crystal	symmetry	theory	remark	magnetic moment [μ_B/atom]
monoclinic TiMg3BaN4	Cm	DFT-r2SCAN	-	0.00
tungsten (W)	-	DFT-r2SCAN	-	0.00
tetragonal ordered Mg0.5Cd0.25Zn0.25Se	I-42m	DFT-r2SCAN	-	0.00
trigonal Ce2O2CN2	P-3m1	DFT-r2SCAN	-	0.00
tetragonal Mn4Y8Ba5O21	I4/m	r²SCAN+U	-	0.00
cubic MgNd3O	Pm-3m	r²SCAN+rVV10	4f moments left out	0.00
rhombohedral aluminum arsenite (AlAsO3)	R-3	DFT-HSE06	-	0.00
C15 V2Zr	-	DFT-r2SCAN	the magnetic order is undecided	0.00
NdCu4Be	P-6m2	DFT-r2SCAN	4f moments left out	0.00
LaSbTe	Pnma	r²SCAN+rVV10	-	0.00
skippenite (Bi2TeSe2)	R-3m	r²SCAN+D4	-	0.00
orthorhombic GaSc3S	Pnma	DFT-r2SCAN	the magnetic order is undecided	0.00
monoclinic In4Te2Se3	C2/m	r²SCAN+rVV10	-	0.00
Ba3MnTa2O9	P-3m1	DFT-r2SCAN	-	0.00
tetragonal Ca3Li4	I4/mmm	vdW-DF-cx	-	0.00
ScTiO	P3m1	DFT-r2SCAN	the magnetic order is undecided	0.00